beta-NaFeO2-type magnesium silicon nitride, uniaxial [001] strain of -0.8% | TASK | hole conductivity effective mass (directional harmonic mean) 1.376 m_e
barium indate (space group Ima2), (001) in-plane biaxial strain of +0.5% | GGA-PBEsol (remark: doubtful) | hole conductivity effective mass (directional harmonic mean) 0.709 m_e
TiAu2F6 (space group P-31m) | GGA-PBEsol (remark: doubtful) | hole conductivity effective mass (directional harmonic mean) 2.692 m_e
PtSn4S10 (space group C2/m) | r2SCAN+rVV10 | hole conductivity effective mass (directional harmonic mean) 1.452 m_e